compound; system; method; remark; result
a-InZnO (In:Zn = 1:2); "Zn atom (bonded to 4 O; 3.68 Å from the defect) at an O vacancy holding two H (charge 0; as two H on metals; the missing O was bonded to 2 In and 1 Zn; nearest metals Zn at 1.8 Å, In at 1.9 Å, In at 2.4 Å, In at 3.1 Å and Zn at 3.6 Å)"; LAK on r2SCAN geometries; "such values missed their lab check; a learned potential made the glass"; ⁶⁷Zn quadrupolar coupling constant C_Q 19.5 MHz
a-GaZnO (Ga:Zn = 1:5); "Zn atom (neighbours O at 1.87, 1.94 and 1.95 Å; nearest metal Zn at 2.79 Å; 2.41 Å from the defect) at an O vacancy (charge +2; the missing O was bonded to 4 Zn; nearest metals Zn at 2.1 Å, Zn at 2.4 Å, Zn at 2.5 Å, Zn at 2.5 Å and Zn at 3.0 Å)"; r²SCAN; "such values missed their lab check; a learned potential made the glass"; "⁶⁷Zn quadrupolar coupling constant C_Q 48.6 MHz; EFG tensor asymmetry 0.49"